Computed values

Calculations on orthorhombic Rb$_{2}$ZnSe$_{2}$ [Ibam] with PBEsol (remark: doubtful) yield a harmonic average of the effective mass of holes over crystal directions of 1.512 m0.
Calculations on CoNi7 [Fm-3m] with LDA yield a calculated E$_{gap}$ of 0.00 eV.
With sX-LDA, we obtain for trigonal In$_{2}$Ga$_{3}$AlP$_{6}$ [P3m1] a calculated E$_{gap}$ of 1.22 eV.
With PET-OMat-S (machine-learned potential), we obtain for BeCu2Cl4 [I-42m] (at 4 GPa) a volume of 18.6 A^3/atom.
Calculations on tetragonal FeZn$_{3}$Te$_{4}$ [P$\bar{4}$2m] with HSE06 yield a ΔH$_{f}$ of -0.55 eV/atom.
With HSE06, we obtain for hexagonal Hf$_{2}$CAs [P6$_{3}$/mmc] a volume of 15.8 A^3/atom.
Calculations on hexagonal TaTi$_{2}$N$_{3}$ [P6$_{3}$mc] with PBEsol yield a volume of 12.2 A^3/atom.
With r2SCAN, we obtain for tetragonal ZnHfSb [P4/nmm] (remark: without LO-TO splitting) a maximum zone-center phonon frequency (no LO-TO splitting) of 190 cm-1.
Calculations on monoclinic K$_{2}$NaInBr$_{4}$ [P2/m] with r2SCAN yield an average electron effective mass of 0.60 m0.
With HSE06, we obtain for FeAl2Si [P63/mmc] a volume of 12.9 A^3/atom.
With PBEsol, we obtain for orthorhombic In$_{5}$As$_{2}$PSO$_{2}$ [Pmm2] a ΔH$_{f}$ of -0.49 eV/atom.
Calculations on SrNi2Sb2 [P-3m1] with MS-B86bl yield a volume of 23.6 A^3/atom.